Simulation summary

Formula & Symmetry & System & Functional & Remark & ⁹¹Zr anisotropic hyperfine coupling constant b (A∥ = a + 2b) [MHz] \\
\hline
monoclinic ZrO2 & P2_1/c, #14 & Ge at the Zr position next to Nb at the Zr position, charge -2, spin 1/2, about C1 symmetry, nucleus: Zr with 7 O at 2.05 to 2.28 Å, 3.42 Å from the atom with the most spin & r²SCAN on HSE06 geometries & hardly checked against measurements for such a metal; the isotropic part lacks core polarization; in a test radical the isotropic part was over 25% off the all-electron value & -0.43 \\
HfZrO4 & Pc & Sr on Hf's site next to a vacancy of O, polar orthorhombic phase, Hf and Zr in alternate (001) planes, charge +1, spin 1/2, on the O site with 2 Hf and 1 Zr at a mean 2.11 Å, about C1 symmetry, nucleus: Zr with 7 O at 2.06 to 2.29 Å, 2.09 Å from the atom with the most spin & r²SCAN on HSE06 geometries & this charge is never the stable one; the isotropic part lacks core polarization; in a test radical the isotropic part was over 25% off the all-electron value & 0.50 \\
AlN & - & Zr at the Al position next to Zr at the Al position, charge -1, spin 1/2, about Cs symmetry, nucleus: Zr with 5 N at 2.11 to 2.62 Å, part of the defect and with the most spin & HSE06 & hardly checked against measurements for such a metal; the orbital term is left out, and may be large; the isotropic part lacks core polarization & 8.94 \\
ZrSiO4 & I4_1/amd, #141 & Al at the Si position next to P at the Si position, charge +1, spin 1/2, about Cs symmetry, nucleus: Zr with 8 O at 2.07 to 2.30 Å, 2.23 Å from the atom with the most spin & PBEsol on HSE06 geometries & the isotropic part lacks core polarization & 0.34 \\